Compound	Space group	System	Theory	Result
orthorhombic CoNi₃B₂	Fmm2, #42	-	DFT-PBEsol	density of states within about 0.4 eV of the Fermi level 0.781 states/eV per atom; spin polarisation near the Fermi level -14.93 %; largest spin moment on one atom 0.538 μB
orthorhombic Pt₁₀In₂AsP	Pmmm, #47	neutral phosphorus-on-indium antisite (P_{In}), supercell of 28 atoms	DFT (LDA)	density of states within about 0.4 eV of the Fermi level 0.317 states/eV per atom
AgCuZn	Imma	-	optB88-vdW	density of states within about 0.4 eV of the Fermi level 0.326 states/eV per atom
orthorhombic PtSi	Pnma, #62	(010) surface plane, 5.5 Å thick layer	r²SCAN+SOC	density of states within about 0.4 eV of the Fermi level 0.420 states/eV per atom
Y₂BNBr₂	-	phosphorus replacing nitrogen (P_{N}) in a sheet, 1 of 4 replaced	vdW-DF-cx	density of states within about 0.4 eV of the Fermi level 0.216 states/eV per atom
beta1-NiZn	-	-	DFT-PBEsol	density of states within about 0.4 eV of the Fermi level 0.363 states/eV per atom
rhombohedral LiCo₃Fe₃Si₄	R3m, #160	-	WC	density of states within about 0.4 eV of the Fermi level 0.735 states/eV per atom; spin polarisation near the Fermi level -46.04 %; largest spin moment on one atom 1.783 μB
tetragonal RbHg₄As₃	P4/mmm, #123	-	LAK	density of states within about 0.4 eV of the Fermi level 0.330 states/eV per atom
HfZrTa2Te8	P2/m	-	DFT-PBE	density of states within about 0.4 eV of the Fermi level 0.448 states/eV per atom
NbW₃TeS₃Se₄	-	atomically thin sheet	DFT-PBEsol	density of states within about 0.4 eV of the Fermi level 0.507 states/eV per atom; energy of mixing from NbW3S4Se4 and NbW3Te4Se4 as such sheets 9.257 meV/atom
Si4CGe3	Amm2	neutral F interstitial, 32-atom cell	DFT-PBEsol	density of states within about 0.4 eV of the Fermi level 0.176 states/eV per atom
Hf3Ge2	P4/mbm	neutral Ge vacancy, 40-atom cell	DFT (r2SCAN)	density of states within about 0.4 eV of the Fermi level 0.632 states/eV per atom
hexagonal BiVS₄	P6̄m2, #187	cadmium replacing bismuth (Cd_{Bi}), 1 of 4 replaced	PBE+D3(BJ)	density of states within about 0.4 eV of the Fermi level 0.751 states/eV per atom; spin polarisation near the Fermi level -6.19 %; net spin moment of the cell 1.732 μB; largest spin moment on one atom 0.502 μB
orthorhombic Ta₃VW₂N₆	Pmm2, #25	oxygen replacing nitrogen (O_{N}) (next to 4 Ta and 2 W), 8.33% O-doped	vdW-DF-cx	density of states within about 0.4 eV of the Fermi level 0.408 states/eV per atom
tetragonal Th₂Ga	I4/mcm, #140	neutral gallium vacancy (V_{Ga}), supercell of 24 atoms	r²SCAN+D3(BJ)-ATM+SOC	density of states within about 0.4 eV of the Fermi level 0.980 states/eV per atom
trigonal SnSi₂Ge	P3m1, #156	-	DFT-PBEsol	density of states within about 0.4 eV of the Fermi level 0.086 states/eV per atom; energy of mixing from SnSi3 and SnGe3 in the P3m1 structure 19.34 meV/atom